Computed values

diffusion of the interstitial B in bulk tetragonal WSi2
functional: r2SCAN meta-GGA
remark: this method missed its lab check
activation energy for migration: 1.72 eV

ZrB2 (No. 191), Ti diffusion via vacancies, on Zr's site, paired with a vacancy of Zr
functional: RPBE on r²SCAN geometries
remark: not checked against measurements; activation energies built on it missed their lab check
migration energy in the (001) plane: 5.66 eV
E_m (3D), upper bound: 7.88 eV
peak energy of the highest impurity–vacancy exchange step, measured from the most strongly bound impurity–vacancy pair: 5.13 eV

Ni2Si (No. 62), Fe diffusion via vacancies, on Ni's site, paired with a vacancy of Ni, axes b < a < c
functional: PBEsol on r²SCAN geometries
remark: not checked against measurements; activation energies built on it missed their lab check
energy barrier for migration parallel to [010]: 1.33 eV
upper estimate of the hopping barrier for two-dimensional migration within the (100) plane: 1.59 eV
E_m (3D), upper bound: 2.00 eV
peak energy of the highest impurity–vacancy exchange step, measured from the most strongly bound impurity–vacancy pair: 1.33 eV

diffusion of the pair of substitutional P and a vacancy on Ni sites along the Σ5 (210)[001] symmetric tilt grain boundary in CsCl-type NiAl
functional: r2SCAN meta-GGA
remark: not checked against measurements; the defect's lowest form includes an antisite, and might come apart; a path might leave an antisite behind; a lower path may exist
migration activation energy E_a,m parallel to [001]: 1.07 eV
migration activation energy E_a,m parallel to [1-20]: 2.45 eV
lowest-direction migration energy relative to bulk: -0.91 eV
migration barrier in the easiest direction minus the bulk's, plus the segregation energy: -2.65 eV

NiSi2 (No. 225), interstitial Co (Co(i)) diffusion
functional: PBEsol on r²SCAN geometries
remark: not checked against measurements
3D migration barrier: 2.81 eV
highest saddle-point energy along the Co diffusion path relative to bulk Co: 2.73 eV
energy of the true interstitial relative to the lowest-energy configuration, in which it occupies a host site: 0.46 eV
diffusion barrier between interstitial sites, excluding paths that rest on a host atom's site: 5.69 eV

surface Mo vacancy on C11b MoSi2(110) with Mo/Si termination, ideal cut
functional: GGA-PBEsol
remark: the same calculation in r2SCAN missed its lab check on pure metals' adatoms; a lower path may exist; this ideal face wouldn't be stable in equilibrium
barrier height for migration along the [-110] direction: 2.37 eV
migration energy E_m for motion across [-110]: 2.49 eV

NbB2 (No. 191), Zn diffusion via vacancies, on Nb's site, paired with a vacancy of Nb
functional: r2SCAN meta-GGA
remark: not checked against measurements; the ideal crystal is unstable in this method; an upper bound; activation energies built on it missed their lab check
migration energy in the (001) plane: 5.25 eV
peak energy of the highest impurity–vacancy exchange step, measured from the most strongly bound impurity–vacancy pair: 0.08 eV

RuTi (No. 221), Cd diffusion via vacancies, on Ru's site, paired with a vacancy of Ru
functional: RPBE on r²SCAN geometries
remark: not checked against measurements; an upper bound; activation energies built on it missed their lab check
3D migration barrier: 3.76 eV
peak energy of the highest impurity–vacancy exchange step, measured from the most strongly bound impurity–vacancy pair: 1.48 eV